DFT results

1. C₂₈H₂₆Mn₂N₄O₁₀ (space group No. 2): r2SCAN+rVV10 volume 9.4 Å^3/atom